Computed values

| Crystal | Symmetry | System | experiment | Functional | Result |
|---|---|---|---|---|---|
| A15 Mo3Os | Pm-3n | - | - | GGA-PBEsol | bulk modulus B$_{0}$ 311 GPa |
| BaPtSb | P-6m2 | - | - | r²SCAN+rVV10 | total magnetic moment per atom 0.00 Bohr magnetons per atom |
| WC-type HfS | P-6m2 | - | - | r²SCAN | E$_{form}$ -1.69 eV per atom |
| B1 Dy1 Fe1 | P4/nmm | - | - | r²SCAN+rVV10 | volume per atom 15.5 Å3/atom |
| Bi1 Ga20 La11 O48 | F222 | - | - | HSE06 | volume per atom 12.6 Å3/atom |
| Ni2Zn3Ge | Fd-3m | - | - | r²SCAN+rVV10 | bulk modulus B$_{0}$ 146 GPa |
| Co2 Ni5 | C2/c | (0 1 0) slab | - | r²SCAN | electron work function 4.75 eV |
| Au1 Cu7 | Fm$\bar{3}$m | - | - | r²SCAN+rVV10 | total magnetic moment per atom 0.00 Bohr magnetons per atom |
| O13 P2 Te4 | P2$_{1}$/c | - | Te8O10(PO4)4 (phase not stated): formation enthalpy = -5844 kJ/mol (298 K) | r²SCAN+rVV10 | E$_{form}$ -1.60 eV per atom |
| O6 Sr1 Te1 Zr1 | P312 | - | - | r²SCAN, an upper bound | E$_{nonpolar}$ − E$_{polar}$ 0.0 meV atom⁻¹; polarisation reversal barrier 0.0 meV atom⁻¹ |
| Ba1 La1 Te4 | C2/m | - | - | r²SCAN+rVV10 | volume per atom 36.0 Å3/atom |
| lutetium orthoaluminate | Pnma | - | - | HSE06 | theoretical smallest valence-to-conduction band separation at the same k-point 7.78 eV |